Calculated properties

Calculations on polar orthorhombic (Pca21) HfO2 with Be on 3.12% of the cation sites and compensating vacancies on 1.56% of the O sites ((111) film at -2% biaxial strain, one quasi-random Hf31BeO63 cell) with r2SCAN+rVV10 yield an average Bader charge of Be of 1.76 e, an average Bader charge of Hf of 2.72 e and an average Bader charge of O of -1.37 e.